the reaction MoCp2Cl2* → MoCpCl2* + (Cp)* on Mo(110) precovered with 14.3 Al per nm² (1.75 nm² cell) was studied in r2SCAN+rVV10//rev-vdW-DF2 (remark: the same calculation in rev-vdW-DF2 missed its lab check on clean surfaces' barriers; only an estimate, as no saddle converged), where its activation energy from the adsorbed reactant equals 0.82 eV and its transition-state energy relative to the gas-phase reactant equals -0.91 eV.

Within rev-vdW-DF2, the reaction Rh(EtCp)(cod)* → Rh(cod)* + (EtCp)* on Rh(211) (cod: 1,5-cyclooctadiene) (remark: this method missed its lab check; an adsorbate's ring lies on the surface, and has nearly left its metal; the barrier may be far too high, as the path may not begin at the reactant's lowest pose) is found to have an activation energy from the adsorbed reactant of 0.45 eV.